DFT results

Q: What does r²SCAN+rVV10 give for the S–Se exchange defect in rhombohedral ordered HgSe0.8S0.2 [R3m, #160] (charge: 0)?
A: The formation energy of a close antisite pair is -0.06 eV.

Q: What does r²SCAN+rVV10 give for the Bi–Te exchange defect in rhombohedral Bi2Te3 [R-3m, #166] (charge: 0)?
A: The formation energy of a close antisite pair is 1.37 eV.

Task: estimate the r2SCAN meta-GGA result for the Rh–Sb exchange defect in orthorhombic RhSb [Pnma, #62] (charge: 0).
Answer: formation energy of a close antisite pair 6.05 eV

Q: What does r²SCAN+rVV10 give for the Se–Ti exchange defect in monoclinic TiSe3 [P2_1/m, #11] (charge: 0) (remark: ends as another defect, in which an exchanged atom lies far from the site that it was given)?
A: The formation energy of a close antisite pair is 2.97 eV.

Task: estimate the r2SCAN meta-GGA result for the Ge–Si exchange defect in zinc-blende Ge0.5Si0.5 [F-43m, #216] (charge: 0).
Answer: formation energy of a close antisite pair -0.03 eV

Task: estimate the r2SCAN meta-GGA result for the Ge–Si exchange defect in cubic ordered Ge0.125Si0.875 [P-43m, #215] (charge: 0).
Answer: formation energy of a close antisite pair -0.01 eV

Q: What does r2SCAN meta-GGA give for the Al–Ga exchange defect in orthorhombic ordered FeGa0.25Al0.75 [Pmmm, #47] (charge: 0)?
A: The formation energy of a close antisite pair is 0.01 eV.

Task: estimate the r2SCAN meta-GGA result for the Al–B exchange defect in tetragonal Ag2AlBS4 [I-4, #82] (charge: 0).
Answer: formation energy of a close antisite pair 0.41 eV